DFT results

formula  symmetry  system  functional  θ_D from elastic constants [K]  measured
Y6AsS4  Cmcm  on the lattice of Sc6AsS4  DFT-PBEsol  406.6  -
TiV₄Mo  Cmmm  -  DFT-r2SCAN  395.3  -
TaMoC₂  P6̄m2  -  DFT-PBEsol  608.1  -
Nb₃Ru₅Ir₄  Pmmm  on the lattice of Nb3Ru5Co4  DFT-PBEsol  526.1  -
Pd₃Cu₃Sn₂  Pmmm  -  DFT-r2SCAN  255.7  -
AlSnO3  P-31m  -  DFT-PBEsol  438.4  -
KHSe  P2₁/m  on the lattice of RbHSe  DFT-PBEsol  130.2  -
lutetium niobate  I4₁/amd  -  DFT-r2SCAN  355.2  -
Ti₂TaVGe₂  Immm  -  DFT-r2SCAN  404.6  -
BeCd₆Se₇  R3  -  DFT-r2SCAN  205.3  -
TaTi₂O₆  P3̄1m  P-31m order with 33% unlike pairs  MACE-MPA-0 (machine-learned potential)  456.3  -
silver(I) selenide  Cmcm  -  DFT-PBEsol  135.3  Ag2Se (P212121): Debye temperature 141 K (298 K)
AlB2-type vanadium diboride  P6/mmm  -  DFT-PBEsol  1160  Debye temperature 693 K (calorimetric, low temperature, acoustic modes only convention, low-temperature heat capacity)
SnGe  P21  -  PET-OMAD-S (machine-learned potential)  221.3  -
BeSiP₂  Amm2  -  DFT-r2SCAN  699.3  -
GaSe₂  P1  -  DFT-r2SCAN  201.8  -